Computed values

GGA-PBEsol gives AlAu6La2 in P-3m1, No. 164 (remark: without LO-TO splitting) a highest phonon wavenumber at q = 0 (without LO–TO splitting) of 285 1/cm.
MACE-MPA-0 (machine-learned potential) gives Ti4FeZn in P4/mmm (remark: without LO-TO splitting) a highest phonon wavenumber at q = 0 (without LO–TO splitting) of 291 1/cm.
r²SCAN+D3(BJ) gives C18H10O2 in P21/c (remark: without LO-TO splitting) a highest phonon wavenumber at q = 0 (without LO–TO splitting) of 3217 1/cm.
SevenNet-l3i5 (machine-learned potential) gives O6RuSr2Zr in P4/mmm, No. 123 (remark: without LO-TO splitting) a highest phonon wavenumber at q = 0 (without LO–TO splitting) of 766 1/cm.
r²SCAN predicts that CrNaSe2 in P-3m1, No. 164 (remark: without LO-TO splitting) has a highest phonon wavenumber at q = 0 (without LO–TO splitting) of 284 1/cm.
GGA-PBEsol gives Ga2In3Sb5 in I-4m2, No. 119 (remark: without LO-TO splitting) a highest phonon wavenumber at q = 0 (without LO–TO splitting) of 207 1/cm.
MACE-MPA-0 (machine-learned potential) gives stillwellite-type BO5PPb (remark: without LO-TO splitting) a highest phonon wavenumber at q = 0 (without LO–TO splitting) of 1097 1/cm.
PET-OMat-S (machine-learned potential) gives Al4CuNi5 in P4/mmm, No. 123 (remark: without LO-TO splitting) a highest phonon wavenumber at q = 0 (without LO–TO splitting) of 353 1/cm.
PET-OMat-S (machine-learned potential) predicts that Rb3TaSe4 in I-43m (remark: without LO-TO splitting) has a highest phonon wavenumber at q = 0 (without LO–TO splitting) of 260 1/cm.
PET-OMat-S (machine-learned potential) predicts that α-IrSn4 (remark: without LO-TO splitting) has a highest phonon wavenumber at q = 0 (without LO–TO splitting) of 170 1/cm.
SevenNet-l3i5 (machine-learned potential) predicts that FeIn5Pd4 in P4/mmm, No. 123 (remark: without LO-TO splitting) has a highest phonon wavenumber at q = 0 (without LO–TO splitting) of 154 1/cm.
PET-OMat-S (machine-learned potential) predicts that Co2NiAl2 in R3m (remark: without LO-TO splitting) has a highest phonon wavenumber at q = 0 (without LO–TO splitting) of 381 1/cm.